Q: What does LAK on r²SCAN geometries give for an In atom (bonded to 5 O; 3.89 Å from the defect) at interstitial H (charge -1; as H on metal; nearest metals Zn at 1.7 Å, In at 1.8 Å, Zn at 2.9 Å, Ga at 3.2 Å and In at 3.4 Å) in amorphous phase of InGaZnO<sub>4</sub> (270 K/ps quench) (remark: such values missed their lab check, which had only other elements; a learned potential made the glass; usually not the lowest form at this charge; includes a lasting rearrangement of the glass)?
A: The ¹¹⁵In nuclear quadrupole coupling constant (C_Q) is 221 MHz.